r2SCAN run on β-tellurium(VI) oxide, (0001) face (remark: may be polar) finished: surface energy = 2.98 J/m^2